Calculated properties

When interstitial O2 in low-density a-InGaZnO4 (5.53 g/cm³) (at a site beside a void where it rests at charge 0 as a triplet O2 molecule, with O bonded to no metal, and O bonded to no metal) is calculated with DFT-r2SCAN (remark: a learned potential made the glass; not checked against measurements, and a related check on crystals missed; one site in one model; includes a lasting rearrangement of the glass), the effective correlation energy U is -0.10 eV.